First-principles data

[r²SCAN+U] MnBaB₂O₅ [#14], at 300 K: median phonon mean free path for heat conduction = 30 nm, v_median of heat-carrying phonons = 2.6 km/s, median relaxation time τ of the heat carriers = 9.4 ps